Calculated properties

tilasite (CaMg(AsO4)F), (11-1) facet, F-terminated, with Mg beneath, from the bulk band edges by HSE06 hybrid DFT => ionization potential 8.19 eV
LiScSiO4 (space group Pnma), (100) facet, Sc-terminated, with 2 O beneath, from the bulk band edges by r2SCAN meta-GGA => ionization potential 4.86 eV
pyrite-type OsS2, (100) facet, S-terminated, with Os beneath, from the bulk band edges by r2SCAN meta-GGA => ionization potential 5.19 eV
CsNiI3 (space group P6_3/mmc), (10-10) facet, Cs-terminated, with I beneath, from the bulk band edges by r2SCAN+U+rVV10 => ionization potential 5.16 eV
beta-Ni(OH)2, (0001) facet, H-terminated, with O beneath, from the bulk band edges by HSE06 hybrid DFT => ionization potential 4.17 eV
Ag2In2Te3S (space group C2), (110) facet, S-terminated, with In beneath, from the bulk band edges by HSE06 hybrid DFT => ionization potential 5.82 eV
SrAl2S4 (space group Cccm), (010) facet, terminated by a half-occupied layer of Sr, with S beneath, from the bulk band edges by HSE06 hybrid DFT => ionization potential 5.12 eV
Mn4B2S6O25 (space group P-3), (10-11) facet, terminated by O (out of MnO3), with a half-occupied layer of O, S, MnO2 (out of MnO3) and O beneath, from the bulk band edges by r2SCAN+U => ionization potential 8.05 eV
C6H6Cl2FeN2S2 (space group C2/c), (001) surface, ending in S over H, from the bulk band edges by r2SCAN+rVV10 => ionization potential 3.73 eV
rutile GeO2, (100) facet, O-terminated, with Ge beneath, from the bulk band edges by HSE06 hybrid DFT => ionization potential 9.57 eV
ordered Mg0.5Hg0.5Te (space group R3m), (01-18) facet, MgHgTe2-terminated, with MgHgTe2 beneath, from the bulk band edges by r2SCAN+rVV10 => ionization potential 5.50 eV
Ba2Mg2P3 (space group C2/m), (10-1) facet, Mg-terminated, with BaP beneath, from the bulk band edges by HSE06 hybrid DFT => ionization potential 3.13 eV
perovskite SrHfS3, (100) facet, terminated by 2 S, with Sr beneath, from the bulk band edges by HSE06 hybrid DFT => ionization potential 6.75 eV
CuInGeSe4 (space group I-4), (001) facet, Ge-terminated, with 2 Se beneath, from the bulk band edges by r2SCAN+rVV10 => ionization potential 5.35 eV
Na3In(PO4)2 (space group C2/m), (100) surface, ending in half a plane of O over Na, from the bulk band edges by HSE06 hybrid DFT => ionization potential 8.13 eV
MgTeO4 (space group P2/c), (010) surface, ending in 2 O over Mg, from the bulk band edges by r2SCAN meta-GGA => ionization potential 7.63 eV
half-Heusler GdPtSb, (110) facet, GdPtSb-terminated, with GdPtSb beneath, from the bulk band edges by r2SCAN meta-GGA => ionization potential 3.67 eV
La3YO6 (space group R-3), (14-50) facet, O-terminated, with LaO beneath, from the bulk band edges by r2SCAN meta-GGA => ionization potential 4.56 eV
Ca3AsN (space group Pnma), (121) surface, ending in 4 Ca over Ca, from the bulk band edges by HSE06 hybrid DFT => ionization potential 2.05 eV
Sr2Ag(AsO4)2 (space group C2/m), (001) facet, O-terminated, with O and Sr beneath, from the bulk band edges by r2SCAN meta-GGA => ionization potential 6.12 eV
low-temperature monoclinic BaBiO3 (space group P2_1/c), (001) facet, O-terminated, with 2 Ba beneath, from the bulk band edges by r2SCAN meta-GGA => ionization potential 2.65 eV
pavonite (AgBi3S5), (010) facet, AgBi3S5-terminated, with AgBi3S5 beneath, from the bulk band edges by HSE06 hybrid DFT => ionization potential 5.21 eV
Ba8ZrTi7O24 (space group I4mm), (100) facet, Ba8O8-terminated, with ZrTi7O16 beneath, from the bulk band edges by r2SCAN meta-GGA => ionization potential 3.06 eV
β-ZnP2 (space group P21/c), (001) surface, ending in ZnP over ZnP and P, from the bulk band edges by r2SCAN meta-GGA => ionization potential 4.82 eV
K2Sn2O3 (space group I213), (100) surface, ending in K4O2 over O, from the bulk band edges by HSE06 hybrid DFT (remark: The ionisation energy lies outside the usual range, so it may be wrong) => ionization potential 1.72 eV
LaYTe3 (space group Cmcm), (001) facet, terminated by a half-occupied layer of LaTe, with Te beneath, from the bulk band edges by HSE06 hybrid DFT => ionization potential 4.81 eV
BaLaCuS3 (space group Pnma), (001) surface, ending in Cu over S, from the bulk band edges by HSE06 hybrid DFT => ionization potential 5.47 eV
Ba2GdNbO6 double perovskite (space group I4/m), (100) facet, O-terminated, with O and Ba2GdNbO2 beneath, from the bulk band edges by HSE06 hybrid DFT => ionization potential 6.70 eV
Mg2AsN3 (space group Cmc21), (100) surface, ending in Mg over N, from the bulk band edges by r2SCAN meta-GGA => ionization potential 4.56 eV
AgCuAl2Te4 (space group I-4), (101) surface, ending in Cu over Te, from the bulk band edges by r2SCAN+rVV10 => ionization potential 5.11 eV
Cu2InAlS4 (space group I-42m), (100) facet, terminated by 2 S, with Cu2InAl beneath, from the bulk band edges by HSE06 hybrid DFT => ionization potential 5.21 eV
CoW2Cl10 (space group Cc), (001) facet, terminated by 5 Cl, with CoW2 beneath, from the bulk band edges by HSE06 hybrid DFT => ionization potential 6.26 eV